First-principles data

According to r2SCAN, CuGaSTe (space group I212121, no. 24) has an effective mass of electrons of 0.12 m_0.